Formula; Symmetry; Case; Method; Remark; Result
L12 CrNi3; Pm-3m; point defect O_i^0, 32-atom simulation cell, Cr-rich chemical potentials; DFT-PBEsol; doubtful; formation energy 1.62 eV
CoPt2O6; P-31m; (10-11) slab, 12.0 Å thick film; HISS; -; magnetic moment 0.44 μB per atom
Y3CoTe; P21/m; (110) slab, 3.5 Å thick film; DFT-PBEsol; -; surface energy 1.10 J/m²
Hf2Zr2SnS10; C2/m; -; HISS; -; computed band gap 1.80 eV
KCdIrCl6; C2; -; DFT-PBEsol; -; volume 27.6 Å³ per atom
D019 WIr3; -; point defect Rh_Ir, substituted fraction x = 1/18; rev-vdW-DF2; -; density of states within about 0.4 eV of the Fermi level 0.584 states/eV per atom
Ti6CN2O3; P-1; point defect V_N^0, simulation box of 36 atoms; DFT-HSE06; -; density of states within about 0.4 eV of the Fermi level 0.357 states/eV per atom
LiLa3Ti4O12; Cm; neutral O vacancy (site 8 of 8), 40-atom cell; HISS; -; density of states within about 0.4 eV of the Fermi level 0.219 states/eV per atom
Mn2Cl2BrI; Cm; point defect Ag_Mn (next to 3 Br and 3 Cl), substituted fraction x = 1/8; r2SCAN+rVV10; -; "lattice constant a 6.758 Å; lattice constant b 3.786 Å; lattice constant c 12.42 Å; mean distance from the doped site to its 6 nearest neighbours 2.741 Å; change in volume per atom -0.465 %"
Hf2N2Se; P63/mmc; (11-20) slab, 5.4 Å thick film; MS-PBEl; doubtful: it includes the strain energy of another functional's geometry; surface energy 1.14 J/m²
CsNiF3; R3m; point defect Mn_Ni (site 1 of 2), substituted fraction x = 1/6; DFT-PBEsol; -; "net spin moment of the cell 7 μB; largest spin moment on one atom 4.288 μB"
Ba3CaRh2O9; P-3m1; -; DFT-PBEsol; -; "spin polarisation near the Fermi level -16.48 %; largest spin moment on one atom 0.916 μB"
Ti5Sb3; I4/mcm; (101) slab, 12.0 Å thick film; r2SCAN+rVV10; -; density of states within about 0.2 eV of the Fermi level 0.896 states/eV per atom
Ruddlesden-Popper Ba2SnO4; I4/mmm; Li substituting for Sn, 1 in 5; PBEsol+SOC; -; "net spin moment of the cell 2.975 μB; largest spin moment on one atom 0.460 μB; largest orbital moment on one atom, in size 0.005 μB"
TaNb3Co8; P3m1; neutral Co vacancy (site 2 of 4), 36-atom cell, from the pure elements; DFT-r2SCAN; -; formation energy 2.15 eV
NbCo3; P3m1; point defect V_Co^0 (site 3 of 5), simulation box of 36 atoms; DFT-PBEsol; not the ground state; "mean outward shift of the defect site's first shell of neighbours -0.042 Å; largest shift of a host atom 0.144 Å"
MgHg4SeTe4; Imm2; (010) slab, 4.6 Å thick film; DFT-HSE06; -; computed band gap 1.77 eV
OsRh4; C2/m; -; DFT-r2SCAN; -; volume 13.8 Å³ per atom
YPtAuIn; F-43m; -; DFT-r2SCAN; -; lattice constant a 6.862 Å
Ti2WP2; P4/mbm; -; MS2; -; density of states within about 0.4 eV of the Fermi level 0.554 states/eV per atom
Ba2LuWO6; Fm-3m; (110) slab, 11.7 Å thick film; DFT-PBEsol; -; work function 3.41 eV
NbCrN; P4/nmm; Sn substituting for Cr, 1 in 8; DFT-r2SCAN; -; "lattice constant a 3.031 Å; lattice constant c 7.474 Å; mean distance from the doped site to its nearest neighbour 2.399 Å; change in volume per atom 3.054 %"
V3Ru; Cmcm; (001) surface, 4.2 Å film; DFT-r2SCAN; -; "mean distance to the nearest neighbour 2.429 Å; distance between the film's outermost nuclei 1.950 Å; shortest distance between two atoms 2.428 Å"
TiV2Mo; Fm-3m; -; v2-sregTM; -; "density of states within about 0.2 eV of the Fermi level 1.801 states/eV per atom; mean Fermi velocity 3.514 10⁵ m/s"